Relaxed structures from a DFT study of the etch step *Ru + *OH + HBr(g) → *Ru-Br + H2O(g) (HBr turning OH into H2O; once the site has reacted with 1 HBr) on Ru(0001), with a quarter layer of O in hcp hollows (2×2)

They can include metastable forms and reference structures, such as a clean host or a free molecule. Learned potentials proposed many of the starting structures, and made any amorphous part.

A slab (Br2O3Ru64), relaxed in r2SCAN+rVV10 with the first 32 atoms held:
69
Lattice="10.788 0 0 -5.394 9.3427 0 0 0 22.5" pbc="T T F"
Ru 0 1.557 6
Ru 2.697 1.557 6
Ru 5.394 1.557 6
Ru 8.091 1.557 6
Ru -1.348 3.893 6
Ru 1.349 3.893 6
Ru 4.046 3.893 6
Ru 6.743 3.893 6
Ru -2.697 6.229 6
Ru 0 6.229 6
Ru 2.697 6.229 6
Ru 5.394 6.229 6
Ru -4.045 8.564 6
Ru -1.348 8.564 6
Ru 1.349 8.564 6
Ru 4.046 8.564 6
Ru 1.349 0.779 8.126
Ru 4.045 0.779 8.126
Ru 6.743 0.779 8.126
Ru 9.44 0.779 8.126
Ru 0 3.114 8.126
Ru 2.697 3.114 8.126
Ru 5.394 3.114 8.126
Ru 8.091 3.114 8.126
Ru -1.348 5.45 8.126
Ru 1.349 5.45 8.126
Ru 4.046 5.45 8.126
Ru 6.743 5.45 8.126
Ru -2.697 7.786 8.126
Ru 0 7.786 8.126
Ru 2.697 7.786 8.126
Ru 5.394 7.786 8.126
Ru 2.7 1.536 10.249
Ru 8.082 1.543 10.247
Ru 5.389 1.555 10.232
Ru -2.693 6.234 10.218
Ru 2.689 6.241 10.22
Ru -0.004 1.553 10.251
Ru -1.346 3.918 10.263
Ru 1.335 3.919 10.253
Ru 4.063 3.909 10.28
Ru 6.725 3.904 10.295
Ru -0.008 6.204 10.279
Ru 5.389 6.212 10.288
Ru -4.032 8.559 10.26
Ru -1.377 8.576 10.274
Ru 1.359 8.584 10.276
Ru 4.033 8.565 10.252
Ru 3.965 0.72 12.349
Ru 9.411 0.748 12.304
Ru 1.375 0.763 12.323
Ru 2.664 3.104 12.272
Ru 8.119 3.096 12.3
Ru 0.019 3.162 12.302
Ru -0.006 7.79 12.277
Ru 2.696 7.843 12.339
Ru 5.39 7.823 12.279
Ru 6.811 0.734 12.407
Ru 5.38 3.219 12.371
Ru -1.271 5.422 12.363
Ru 1.268 5.441 12.358
Ru 4.125 5.416 12.378
Ru 6.662 5.413 12.377
Ru -2.693 7.874 12.364
O 5.317 1.576 13.479
O -2.701 6.232 13.499
O 2.693 6.233 13.51
Br 8.34 1.678 14.445
Br 1.388 2.359 14.392

A slab (Br2O3Ru64), relaxed in r2SCAN+rVV10 with the first 32 atoms held:
69
Lattice="10.788 0 0 -5.394 9.3427 0 0 0 22.5" pbc="T T F"
Ru 0 1.557 6
Ru 2.697 1.557 6
Ru 5.394 1.557 6
Ru 8.091 1.557 6
Ru -1.348 3.893 6
Ru 1.349 3.893 6
Ru 4.046 3.893 6
Ru 6.743 3.893 6
Ru -2.697 6.229 6
Ru 0 6.229 6
Ru 2.697 6.229 6
Ru 5.394 6.229 6
Ru -4.045 8.564 6
Ru -1.348 8.564 6
Ru 1.349 8.564 6
Ru 4.046 8.564 6
Ru 1.349 0.779 8.126
Ru 4.045 0.779 8.126
Ru 6.743 0.779 8.126
Ru 9.44 0.779 8.126
Ru 0 3.114 8.126
Ru 2.697 3.114 8.126
Ru 5.394 3.114 8.126
Ru 8.091 3.114 8.126
Ru -1.348 5.45 8.126
Ru 1.349 5.45 8.126
Ru 4.046 5.45 8.126
Ru 6.743 5.45 8.126
Ru -2.697 7.786 8.126
Ru 0 7.786 8.126
Ru 2.697 7.786 8.126
Ru 5.394 7.786 8.126
Ru 5.386 1.558 10.239
Ru -2.691 6.235 10.216
Ru 2.689 6.229 10.237
Ru 2.703 1.531 10.252
Ru 8.083 1.549 10.257
Ru 0 1.561 10.251
Ru -1.347 3.913 10.257
Ru 1.326 3.916 10.252
Ru 4.067 3.908 10.279
Ru 6.725 3.902 10.286
Ru -0.005 6.201 10.276
Ru 5.389 6.214 10.286
Ru -4.031 8.561 10.258
Ru -1.374 8.579 10.275
Ru 1.367 8.578 10.285
Ru 4.033 8.565 10.257
Ru 1.371 0.759 12.32
Ru 9.422 0.772 12.288
Ru -0.009 3.148 12.321
Ru 2.663 3.1 12.272
Ru 8.12 3.121 12.279
Ru -0.021 7.776 12.276
Ru 5.412 7.813 12.28
Ru 3.978 0.721 12.357
Ru 6.789 0.761 12.374
Ru 5.392 3.218 12.375
Ru -1.269 5.413 12.363
Ru 1.262 5.424 12.357
Ru 4.131 5.402 12.373
Ru 6.665 5.409 12.374
Ru 2.703 7.84 12.377
Ru -2.691 7.877 12.363
O 5.341 1.593 13.495
O -2.696 6.232 13.497
O 2.697 6.168 13.496
Br 1.35 2.338 14.39
Br 8.244 0.09 14.464
